First-principles data

| Compound | System | Method | Remark | Initial-state O 1s core-level binding energy shift relative to the O average in the defect-free film [eV] | ΔEB(O 1s, initial state) with respect to the same site in the defect-free cell [eV] |
|---|---|---|---|---|---|
| a-InGaZnO4 at a low density of 5.53 g/cm³ | O atom (bonded to 2 Ga and 1 Zn; 2.95 Å from the defect) at interstitial H (charge -1; as H on metal; nearest metals Ga at 1.6 Å, Zn at 2.0 Å, Ga at 2.6 Å, Zn at 3.1 Å and In at 3.2 Å) | r2SCAN | not checked against measurements; a learned potential made the glass; usually not the lowest form at this charge; without the cell's charged background, about 0.2 eV higher per unit of positive charge; with the core hole its sign may differ | -0.65 | -0.25 |